Simulation summary

| crystal | symmetry | case | theory | remark | CBM depth below vacuum [eV] | expt. |
|---|---|---|---|---|---|---|
| Si3Ge (010) | Imm2 | 19.3 Å slab, dangling bonds saturated with H | HSE06@PBE | - | 3.7 | - |
| rutile TiO2 | P42/mnm | (110) surface, 9.7 Å film | DFT-PBEsol | - | 6.0 | TiO2 (rutile, P42/mnm): electron affinity 4 eV |
| zinc germanium dinitride (ZnGeN2) | R3m | (11-20) surface, d_slab = 6.4 Å | vdW-DF2 | - | 5.2 | - |
| GaInSSe | R3m | 2D sheet, 1L | PBE+D3(BJ) | doubtful | 4.0 | - |
| HfSiO4 | I41/amd | (110) surface, 7.0 Å film | DFT-PBE | - | 3.7 | - |
| aluminium antimonide (AlSb) | - | (110) surface, d_slab = 13.2 Å | DFT (LDA) | - | 4.3 | electron affinity 3.65 eV (single crystal, (110) face, photoelectric threshold minus gap) |
| GaIn2PAs2 (010) | Imm2 | d_slab = 8.3 Å | PBE+D3 | - | 3.8 | - |
| dibismuth tritelluride (Bi2Te3) | R-3m | 2D sheet, 2 layers thick | HSE06@PBE | - | 4.2 | Bi2Te3 (R-3m): electron affinity 5.2 eV |
| cubic KSF (110) | Fm-3m | d_slab = 11.5 Å | DFT-PBE | - | 1.5 | - |
| InLiAsCl (11-20) | R3m | d_slab = 4.2 Å | HSE06@PBE | - | 3.0 | - |
| rhombohedral perovskite lanthanum aluminium oxide (11-20) | - | d_slab = 8.0 Å | DFT-r2SCAN | - | 2.1 | - |
| AlGaSc2N4 (110) | P4/mmm | d_slab = 6.5 Å | DFT-PBE | - | 3.5 | - |